| Compound | Symmetry | System | Method | Remark | Result |
|---|---|---|---|---|---|
| Au9Cd3SnPb2 | R3 | - | revPBE | - | average DOS within approximately ±0.4 eV of the Fermi level 0.320 states/eV per atom |
| GeC3Si12 | R3 | - | GFN1-xTB (tight binding) | - | average DOS within approximately ±0.4 eV of the Fermi level 0.238 states/eV per atom; Voigt–Reuss–Hill shear modulus 38.32 GPa; Young's modulus E in the Hill approximation 103.2 GPa; maximum zone-centre phonon frequency ω_max of the modelled cell 683.6 cm⁻¹; mixing enthalpy with respect to R-3 GeSi3 and R-3 CSi3 59.02 meV/atom; VRH Poisson's ratio 0.346 |
| skutterudite LaOs4P12 | - | Te-for-P substitution, 1 in 24 | TPSS | doubtful | average DOS within approximately ±0.4 eV of the Fermi level 0.127 states/eV per atom |
| NiIr2Si6 | Immm | - | r2SCAN+rVV10 | - | average DOS within approximately ±0.4 eV of the Fermi level 0.235 states/eV per atom |
| TiNi5 | F-43m | - | DFT-r2SCAN | - | average DOS within approximately ±0.4 eV of the Fermi level 1.019 states/eV per atom |
| RbCu4S3 | P4/mmm | Te substituting for S (8-fold site), 1 in 12 | DFT-PBE | doubtful | average DOS within approximately ±0.4 eV of the Fermi level 0.389 states/eV per atom |
| HfZr2N3 | P-3m1 | neutral Hf monovacancy, 24-atom cell | WC | doubtful | average DOS within approximately ±0.4 eV of the Fermi level 0.256 states/eV per atom |
| TaTiAl8 | P2/m | - | r2SCAN+SOC | - | average DOS within approximately ±0.4 eV of the Fermi level 0.475 states/eV per atom |
| CuTe2 | Pa-3 | - | DFT-r2SCAN | - | average DOS within approximately ±0.4 eV of the Fermi level 0.607 states/eV per atom |
| 1T-NbS2 | - | under +1% of biaxial strain in the (0001) plane | DFT-PBEsol | - | average DOS within approximately ±0.4 eV of the Fermi level 0.508 states/eV per atom |
| TiHfCN | I-4m2 | - | AM05 | - | average DOS within approximately ±0.4 eV of the Fermi level 0.281 states/eV per atom |
| Hf2Zr2CN3 | P-3m1 | - | DFT-PBE | - | average DOS within approximately ±0.4 eV of the Fermi level 0.263 states/eV per atom |